{"formula": "Tl3Sc2USe6", "sg": "C2/m", "xc": "r2SCAN+rVV10", "energy separation to the next valence band of the same spin [eV]": 0.00}
{"formula": "C13H17ClN2O3S", "sg": "P-1", "xc": "r2SCAN+rVV10 shifted to the HSE06 gap", "index of refraction at 589 nm along a principal axis tilted 29° from a": 1.60, "RI at 589 nm (23° from the c axis)": 1.95, "refractive index for 589 nm light polarised at an angle of 19° to the b-axis": 2.05}
{"formula": "Pd2Pt5Al", "sg": "Pbam", "xc": "DFT (r2SCAN)", "ε2^inter(0.5 eV)": 153, "ε2^inter(0.75 eV)": 92, "ε2^inter(1 eV)": 76, "ε2^inter(1.25 eV)": 52, "ε2^inter(1.5 eV)": 36, "ε2^inter(2 eV)": 24}
{"formula": "UCu4Au", "sg": "F-43m", "xc": "DFT (r2SCAN)", "mean U Bader volume [Å³]": 19.0, "mean Cu Bader volume [Å³]": 12.6, "mean Au Bader volume [Å³]": 21.0}
{"formula": "Eu2Mo3O12", "sg": "Pba2", "xc": "DFT (r2SCAN)", "shortest Mo–O bond length [Å]": 1.75, "shortest Eu–O bond length [Å]": 2.28}
{"formula": "Hf3Ru4Sn", "sg": "Pmmm", "xc": "DFT (r2SCAN)", "ε′(633 nm)": 12, "optical dielectric constant (imaginary part, 633 nm)": 20}
{"formula": "ordered AuGaSe1.5S0.5", "sg": "C2", "xc": "DFT (r2SCAN)", "stiffness matrix element C44 [GPa]": 14.9, "stiffness matrix element C55 [GPa]": 8.9, "stiffness matrix element C66 [GPa]": 32.3, "stiffness matrix element C15 [GPa]": 0.2, "stiffness matrix element C25 [GPa]": 7.0, "stiffness matrix element C35 [GPa]": 3.9}
{"formula": "Cs2RbGaBi2", "sg": "Ibam", "xc": "hybrid DFT (HSE06)", "calculated smallest direct gap [eV]": 0.70, "calculated band gap with SOC [eV]": 0.20, "calculated smallest direct gap including spin–orbit coupling (SOC) [eV]": 0.24}
{"formula": "Ca5PuN4", "sg": "C2/m", "xc": "r2SCAN shifted to the HSE06 gap", "n∞": 2.93, "optical permittivity ε_opt": 8.56, "optical constant n at 589 nm": 2.61, "birefringence in the long-wavelength limit": 0.473, "optical anisotropy Δn (589 nm)": 0.678, "absorption threshold for vertical transitions at α = 1 μm⁻¹ [eV]": 1.03}
{"formula": "Hf2ON2", "sg": "P1", "xc": "DFT (r2SCAN)", "energy separation between the two highest valence bands [eV]": 0.04}
{"formula": "CaLa2CoBi", "sg": "P4/mmm", "xc": "r2SCAN+rVV10", "density of states at the Fermi level with spin-orbit coupling [per eV per atom]": 0.47}
{"formula": "CaBeSiO4", "sg": "Cm", "xc": "r2SCAN shifted to the HSE06 gap", "absorption threshold for vertical transitions at α = 1 μm⁻¹ [eV]": 7.21, "calculated absorption edge offset above Eg [eV]": 1.14, "absorption threshold for vertical transitions at α = 10 μm⁻¹ [eV]": 7.78, "direct-transition absorption coefficient α(589 nm) [per μm]": 0.00, "ideal solar cell efficiency for a 0.5 μm thick absorber with direct absorption only [%]": 0.0}